Computed values

Compound, Space group, Case, Theory, Refractive index at 589 nm with excitons, measured
orthorhombic SrCa2MgO4, "Cmmm, #65", -, HSE06+BSE, 2.040, -
Na2TaBiO6, R3, -1.6% biaxial strain in the (10-10) plane, HSE06+BSE, 2.421, -
CdMg7S5Se3, P3m1, -, HSE06+BSE, 2.313, -
cubic Cs2LiAlCl6, "Fm-3m, #225", -, G0W0+BSE, 1.778, -
8H-SiC, P63mc, -0.5% biaxial strain in the (0001) plane, HSE06+BSE, 2.719, "unstrained SiC (wurtzite, P63mc): refractive index 2.648 (at 589.5 nm)"
monoclinic BaHBrCl, "Pm, #6", under 1 GPa, HSE06+BSE, 1.958, -
orthorhombic RbAgH2I4, "I222, #23", -, HSE06+BSE, 2.258, -
orthorhombic Li2MgBr4, "Cmmm, #65", -, HSE06+BSE, 2.027, -
CsLiS, P63/mmc, -, HSE06+BSE, 2.221, -
trigonal Al5BN6, "P31m, #157", +2% [0001] uniaxial strain, HSE06+BSE, 2.170, -
rhombohedral calcium metastannate, "R-3, #148", -3% [11-20] uniaxial strain, HSE06+BSE, 2.004, -
tetragonal ordered Ba0.5Sr0.5Cl2, "P4/mmm, #123", superlattice with 1/1 periodicity, HSE06+BSE, 1.890, -